1. Mo (110), bare, reaction Mo(CO)6 → Mo(CO)5* + CO* at a full inhibitor layer of HCOOH (bound by HCOOH → CHO2* + ½ H2; 7.2 per nm²), 1.54 nm² supercell, gas pressure 10 Pa: transition-state theory on r2SCAN+rVV10 (remark: not checked against measurements; the inhibitors move aside, over an unknown barrier; with estimated vibrations) log₁₀ of the Arrhenius prefactor for the surface reaction starting from the adsorbed state, in s⁻¹, at 250 °C 9.0, log10 k_fwd (k_fwd in s⁻¹, adsorbed reactant) at 250 °C -19.3
2. atomic O/Ru(10-10), clean surface, coverage of 1.09 nm⁻²: rev-vdW-DF2 d_min(O_ads-Ru_surf) 2.02 Å
3. α-cristobalite SiO2 (101) with silanol number α_OH = 4.9 nm⁻² (single silanols), N atom (in C9H27N3Sn; bonded to H, 2 C and Sn) of reacted Sn(iPr)(NMe2)3 (turned into C9H27N3Sn (with H2 from the slab, on O)), surface coverage 0.61 nm⁻²: HSE06 ΔSCF on r2SCAN+rVV10 geometries (remark: its lab check passed, but had no case like this; other products may be lower) binding energy E_b of the nitrogen 1s level with respect to the vacuum level of the surface without adsorbates (calibrated to one measured line) 406.38 eV
4. Ta (No. 229), isolated 2.34 nm thick (110) slab, 10 atomic layers thick, [001] transport direction, T = 300 K: PBEsol on rescaled r2SCAN geometries (remark: not checked against measurements) conductance per unit width in the ballistic limit (Fermi energy shifted by -0.2 eV) 55.4 G₀/nm, conductance per unit width in the ballistic limit (Fermi energy shifted by -0.1 eV) 53.9 G₀/nm, conductance per unit width in the ballistic limit (Fermi energy shifted by +0.1 eV) 47.7 G₀/nm, conductance per unit width in the ballistic limit (Fermi energy shifted by +0.2 eV) 44.6 G₀/nm
5. monolayer MoTe2 with an adsorbed Mo_4 cluster, lowest-energy geometry found, no chemical reaction with the support: DFT (PBEsol) (remark: the same calculation in r2SCAN+rVV10 missed its lab check; rests on an intact structure that is metastable against reacting with the surface) dissociation energy into adsorbed 2-atom and 2-atom clusters 3.66 eV
6. ring-opening step cyclo[CHCHCHCHCHCHCHCH]* → CHCHCHCHCHCHCHCH* on the Cu(111) surface: RPBE//rev-vdW-DF2 (remark: not checked against measurements) reaction energy E_rxn, non-interacting separate adsorbates 1.28 eV
7. a-InGaZnO4 obtained at a quenching rate of 3 K ps⁻¹, Ga atom (with a share of the trapped electrons; neighbours O at 1.82, 1.84 and 1.86 Å; nearest metal Ga at 2.37 Å; 1.73 Å from the defect) at an O vacancy (charge 0; the missing O was bonded to 3 Ga; nearest metals Ga at 1.7 Å, Ga at 1.9 Å, Ga at 2.4 Å, Ga at 2.8 Å and Zn at 3.3 Å): r2SCAN meta-GGA (remark: such values missed their lab check; a learned potential made the glass) C_Q (e²qQ/h) of ⁷¹Ga 13.1 MHz, asymmetry parameter η of the electric field gradient tensor 0.62
8. hydroxylated monoclinic HfO2 (-111) facet with 2.3 terminal OH and 2.3 μ-OH groups per nm², Hf atom (in C6H17HfN2; bonded to H and 2 N, and to 2 O of the surface) of the adsorbed product of the step O-Hf(NEtMe)3* → O-HfH(NEtMe)2* + MeN=CHMe (earlier: Hf(NEtMe)4 binds at O-H and loses NEtMe as HNEtMe), surface coverage 0.76 nm⁻²: PBEsol ΔSCF on r2SCAN+rVV10 geometries (remark: not checked against measurements; the product may have lower forms; less sure for a transition metal in a compound) chemical shift of the Hf 4f7/2 binding energy relative to hafnium bonded to 4 nitrogen atoms in gaseous tetrakis(ethylmethylamido)hafnium 0.39 eV